According to CCSD(T)//ωB97X-D3(BJ), the I–Br bond in gas-phase IBr (remark: not checked against measurements) has a bond dissociation energy D_0 of 1.67 eV. At the B2GP-PLYP-D3(BJ)//ωB97X-D3(BJ) level, the gas-phase dissociation ICl → I + Cl (remark: not checked against measurements) shows a bond dissociation energy D_0 of 1.97 eV. At the B2GP-PLYP-D3(BJ)//ωB97X-D3(BJ) level, the gas-phase dissociation ZrCl3(NH2) → ZrCl2(NH2) + Cl (remark: not checked against measurements) shows a bond dissociation energy D_0 of 5.00 eV. At the CCSD(T)//ωB97X-D3(BJ) level, the gas-phase dissociation MgH(NMe2) → MgH + NMe2 (remark: not checked against measurements) shows a bond dissociation energy D_0 of 3.02 eV. At the ωB97M-V//ωB97X-D3(BJ) level, the gas-phase dissociation Si(tBu)F2 → Si(tBu)F + F (remark: not checked against measurements) shows a bond dissociation energy D_0 of 5.09 eV. According to ωB97M-V//ωB97X-D3(BJ), the gas-phase dissociation GeMe3(OSiMe3) → GeMe3 + OSiMe3 (remark: not checked against measurements) has a bond dissociation energy D_0 of 4.78 eV. According to r2SCAN-D4//ωB97X-D3(BJ), the gas-phase dissociation iPr-amd → (CH3)2CHNC(CH3)NC(CH3)2 + H (parent molecule: the neutral radical of the N,N'-diisopropylacetamidinato ligand) (remark: not checked against measurements) has a bond dissociation energy D_0 of 1.46 eV. At the PBE0-D3(BJ)//ωB97X-D3(BJ) level, the gas-phase dissociation Rh(OMe) → Rh + OCH3 (remark: not checked against measurements; a ground state's spin is unsure; an atom's spin-orbit lowering may be too small) shows a bond dissociation energy D_0 of 2.38 eV. At the CCSD(T)//ωB97X-D3(BJ) level, the gas-phase dissociation GeHMeCl2 → GeHMeCl + Cl (remark: not checked against measurements) shows a bond dissociation energy D_0 of 4.21 eV. According to B2GP-PLYP-D3(BJ)//ωB97X-D3(BJ), the Mo(C4H6)(CO) + CO dissociation channel of the isolated Mo(C4H6)(CO)2 molecule (ligand: butadiene) (remark: not checked against measurements) has a bond dissociation energy D_0 of 2.05 eV. According to B2GP-PLYP-D3(BJ)//ωB97X-D3(BJ), the dissociation of gaseous Au(PH3) into Au and PH3 (remark: not checked against measurements) has a bond dissociation energy D_0 of 0.91 eV. At the PBE0-D3(BJ)//ωB97X-D3(BJ) level, the reaction CF2ClBr(g) → CF2Cl(g) + Br(g) (remark: not checked against measurements) shows a bond dissociation energy D_0 of 2.68 eV.